## O vacancy near the interface of SiO2 on Si3N4 (model 2), 0.6 Å into the amorphous SiO2 from interface 1, at a site bonded to 2 Si
HSE06 hybrid DFT results
remark: one site in one model; one charge is only metastable; this method missed its lab check
-1/-2 CTL referenced to the VBM of amorphous Si₃N₄: 4.65 eV
separation between the amorphous Si₃N₄ conduction-band edge and the -1/-2 trap level, EC − Et: -0.21 eV
-1/-2 CTL referenced to the VBM of amorphous SiO₂: 7.39 eV
separation between the amorphous SiO₂ conduction-band edge and the -1/-2 trap level, EC − Et: 0.08 eV

## an N vacancy with added H near the interface of SiO2 on the polar faces of GaN, 3.9 Å into the GaN from interface 1, the Ga face, (0001), of GaN against SiO2
HISS results
remark: one site in one model; not checked against measurements
energy required to remove the H atom to a free neutral atom at fixed defect charge +1: 1.47 eV
energy required to remove the H atom to a free neutral atom at fixed defect charge 0: 2.54 eV
E_bind(H) (isolated-atom reference, exothermic positive, EF = E_CBM of GaN): 1.89 eV

## aqueous conversion of [Ce(C4H4O4)(H2O)8]⁺ (capped square antiprismatic, doublet, ligand bound by 1 carboxyl O) to [Ce(C4H4O4)(H2O)6]⁺ (dodecahedral, doublet, ligand bound by 2 carboxyl O), balanced by liquid water; ligand, in any protonation state: succinate
LC-ωPBE-D3(BJ)/SMD//B3LYP-D4 with no outer waters results
remark: not checked against measurements
ΔG⦵ at 25 °C: -9.0 kJ/mol

## α-aluminum oxide, vanadium-on-aluminum substitution, charge 0, spin 1, about C3 symmetry, nucleus: Al with 6 O at 1.85 to 1.99 Å, 2.69 Å from the atom with the most spin
HSE06 hybrid DFT results
remark: the isotropic part lacks core polarization
isotropic hyperfine parameter a for ²⁷Al: -0.96 MHz
axial part b of the aluminum-27 hyperfine interaction (A∥ = A_iso + 2b): 0.85 MHz